Task: estimate the G₀W₀@r2SCAN (with r2SCAN's spin-orbit coupling added) result for Ag2MgGeS4 (I-42m).
Answer: calculated offset of the smallest direct gap above the band gap in G0W0 with SOC 0.00 eV